First-principles data

bismuth scandium aluminum oxide Bi₂ScAlO₆ [P-6m2]; MACE-MPA-0 (machine-learned potential); lowest optical phonon frequency at Γ (imaginary shown as negative) 47.85 cm⁻¹